Calculated properties

FePt2Ni (space group P4/mmm, #123)
functional: r²SCAN+rVV10
total magnetic moment per atom: 1.28 μB/atom